First-principles data

[DFT (PBEsol)] NbYO4 [P21], (100) slab, thickness t = 5.1 Å: electron affinity (EA) = 4.06 eV
[PET-MAD-S 1.6+D3(BJ) (machine-learned potential)] CaSr2F6 [P-3m1]: E_f = -4.30 eV per atom
[MACE-MPA-0 (machine-learned potential)] orthorhombic RuSrO3: E_f = -1.93 eV per atom
[hybrid DFT (HSE06)] HfGeZrTiO8 [Pm]: computed largest energy gap near the Fermi level = 3.544 eV, computed energy gap between occupied and unoccupied states = 3.544 eV